Computed values

Decohesion at a (001) layer of interstitial boron atoms in tetragonal moly disilicide in I4/mmm (C11b structure, 2.44 B per nm² or 1 per 4 primitive cells of the plane, neutral cell, cut between atomic planes 1.33 Å apart, with Si outermost on both sides, with B on the relaxed surface after cleaving) was studied in DFT (r2SCAN), where its work function φ (of the face with B) equals 4.67 eV.
Within DFT (r2SCAN), cleavage through a sheet of Re on Ta sites in the (10-10) plane of TaN in P-6m2 (WC-type structure, 2.95 Re per nm² or 1 per 4 primitive cells of the plane, neutral cell, cut between atomic planes 1.70 Å apart, with N outermost on one side and Ta on the other, with Re on the relaxed surface after cleaving) (remark: r2SCAN probably overstates the clean faces' magnetism; the clean faces are a reconstruction, which may need heat to form) is found to have a work function φ (of the face with Re, on the side cut with Ta outermost) of 4.14 eV.
(111) cleavage with Cd replacing Rh atoms at the fracture plane in cubic metallic rhodium in Fm-3m (4.0 Cd per nm² or 1 per 4 primitive cells of the plane, neutral cell, cut between atomic planes 2.19 Å apart, with Cd on the relaxed surface after cleaving) was studied in DFT (r2SCAN) (remark: r2SCAN probably overstates the clean faces' magnetism), where its work function φ (of the face with Cd) equals 4.81 eV.
Measurements on Co (hcp, P63/mmc) find a work function of 5 eV. Within LDA on rescaled PBEsol geometries, the hexagonal cobalt metal(10-11) surface in P6_3/mmc (unreconstructed, terrace ending in a close pair of planes) (remark: not checked against measurements) is found to have a work function φ of 5.25 eV.
Within DFT (r2SCAN), (111) cleavage with Ru replacing Ir atoms at the fracture plane in cubic iridium in Fm-3m (3.91 Ru per nm² or 1 per 4 primitive cells of the plane, neutral cell, cut between atomic planes 2.22 Å apart, with Ru on the relaxed surface after cleaving) (remark: may be of another magnetic state) is found to have a work function φ (of the face with Ru) of 5.43 eV.
Within DFT (r2SCAN), the (01-12) surface of WC in P-6m2 (WC-type structure, 16.1 Å slab, with a stepped cut in a cell of 5.79 × 5.82 Å) (remark: r2SCAN probably overstates the clean faces' magnetism) is found to have a work function φ (the lower of its 2 distinct values) of 4.34 eV and a work function φ (the higher of its 2 distinct values) of 4.95 eV.
the cobalt disilicide(597) surface (fluorite structure, unreconstructed, terrace ending in a whole Si-Co-Si layer, vicinal to (111), lowest-energy edge termination in PBEsol at midway chemical potentials, whose least coordinated atom is Si with 5 neighbours, with 1 more Si atom per period than the crystal and its terraces would have) was studied in r2SCAN+rVV10 on rescaled PBEsol geometries (remark: not checked against measurements), where its work function φ equals 5.15 eV.